rev-vdW-DF2//r2SCAN+rVV10 run on pristine Ru(0001), reaction Ru(chd)(CO)3 → Ru(chd)(CO)2* + CO* (Ru(chd)(CO)3 = tricarbonyl(1,3-cyclohexadiene)ruthenium) at a full inhibitor layer of butylphosphonic acid (bound by BuPO3H2 → PC4H10O3* + ½ H2; 5.7 per nm²), 1.57 nm² cell (remark: not checked against measurements; a surface atom is drawn up, over an unknown barrier; other bonds change too; the reference layer relaxed to a lower form; the top may be a constrained point on the way into the layer) finished: transition-state energy (relative to the separated reactants) = 5.87 eV, shift of the transition-state energy by the inhibitor (inhibited less uninhibited surface, each at its best site) = 9.30 eV